Computed values

| compound | space group | functional | result | experiment |
|---|---|---|---|---|
| Hg1 Mg6 S6 Se1 | R3m, rhombohedral | HSE06 | mass per unit volume 3.098 g cm⁻³; mean distance to the closest neighbouring atom 2.462 angstrom; lattice parameter along the a axis 4.063 angstrom; lattice parameter c 69.48 angstrom; mean distance between the magnesium site and the 4 closest atoms 2.474 angstrom | - |
| ordered WOI1.5Br2.5 | P1, triclinic | r2SCAN+rVV10 | mass per unit volume 5.776 g cm⁻³; mean distance to the closest neighbouring atom 2.292 angstrom; lattice parameter along the a axis 6.896 angstrom; lattice parameter b 6.955 angstrom; lattice parameter c 7.638 angstrom; mean nearest-neighbor distance dNN(Br) 2.469 angstrom | - |
| Ba3MgTa2O9 (barium magnesium tantalate) | P-3m1, trigonal | HSE06 | mass per unit volume 7.642 g cm⁻³; mean distance to the closest neighbouring atom 2.160 angstrom; lattice parameter along the a axis 5.773 angstrom; lattice parameter c 7.094 angstrom; mean distance between the magnesium site and the 6 closest atoms 2.126 angstrom | density 7.636 g/cm³ (1:2 ordered hexagonal perovskite, theoretical density from lattice parameters), a = 5.774, c = 7.094 Å (1:2 ordered hexagonal perovskite) |
| LaCuP | P63/mmc | r2SCAN | mass per unit volume 6.455 g cm⁻³; mean distance to the closest neighbouring atom 2.601 angstrom; lattice parameter along the a axis 4.022 angstrom; lattice parameter c 8.574 angstrom; mean distance between the copper site and the 3 closest atoms 2.322 angstrom | - |